First-principles data

Ti3O (space group P-31c) by r2SCAN → density 4.91 g/cm³, energy above competing phases 6 meV/atom, cohesive energy 5.75 eV/atom, states at Fermi level 0.53 per eV per atom
Li4Ni3Ti5O16 (space group P21) by r²SCAN+U → density 4.04 g/cm³, energy above competing phases 15 meV/atom
GaZnCo (space group Pmmm) by r2SCAN → density 7.31 g/cm³, energy above competing phases 0 meV/atom, cohesive energy 3.16 eV/atom, states at Fermi level 0.25 per eV per atom
SnSc3B (space group Pm-3m) by r²SCAN+rVV10 → density 4.41 g/cm³, energy above competing phases -3 meV/atom, cohesive energy 5.18 eV/atom, states at Fermi level 0.24 per eV per atom
Sn2AgTh (space group I4/mmm) by r²SCAN+rVV10 → density 9.56 g/cm³, energy above competing phases 2 meV/atom, cohesive energy 4.58 eV/atom, states at Fermi level 0.48 per eV per atom
ZnCd2MgSe4 (space group I-42m) by r²SCAN+rVV10 → density 4.99 g/cm³, energy above competing phases 16 meV/atom, cohesive energy 3.04 eV/atom
La3Si6N11 (space group P4bm) by r2SCAN → density 4.87 g/cm³, energy above competing phases -29 meV/atom, cohesive energy 6.15 eV/atom
NiTeO3 (space group Pnma) by r²SCAN+U → density 6.63 g/cm³, energy above competing phases 44 meV/atom
tetragonal GeS2 (space group I-42d) by PBEsol → density 3.22 g/cm³; vs measured: GeS2 (phase not stated): density = 2.94 g/cm³ (287 K)
Hf2N (space group P42/mnm) by r2SCAN → density 13.40 g/cm³, energy above competing phases 10 meV/atom, cohesive energy 7.25 eV/atom, states at Fermi level 0.40 per eV per atom
SnSc2Te4 (space group C2/m) by r2SCAN → density 5.26 g/cm³, energy above competing phases 35 meV/atom, cohesive energy 3.98 eV/atom
SnHgSe (space group Cmme) by r²SCAN+rVV10 → density 8.30 g/cm³, energy above competing phases 43 meV/atom, cohesive energy 2.58 eV/atom, states at Fermi level 0.13 per eV per atom
CuRbO2 (space group Cmcm) by r2SCAN → density 3.83 g/cm³
Zr4YN4 (space group I4/m) by r2SCAN → density 6.71 g/cm³, energy above competing phases 36 meV/atom, cohesive energy 6.84 eV/atom, states at Fermi level 0.34 per eV per atom
GeSi2O6 (space group C2/c) by r2SCAN → density 2.87 g/cm³, energy above competing phases 48 meV/atom, cohesive energy 5.90 eV/atom
Pt3La2Ge (space group Pmm2) by r2SCAN → density 11.43 g/cm³, energy above competing phases 29 meV/atom, cohesive energy 5.95 eV/atom, states at Fermi level 0.49 per eV per atom